Calculated properties

Co substituting for Ni at the Σ5 (310)[001] symmetric tilt grain boundary in CsCl-type NiAl, substituting for Ni 2.0 Å from the boundary plane, one solute atom per 0.78 nm² by r2SCAN (remark: not checked against measurements) → impurity segregation energy with respect to a substitutional lattice site in bulk NiAl (negative if bound) 0.05 eV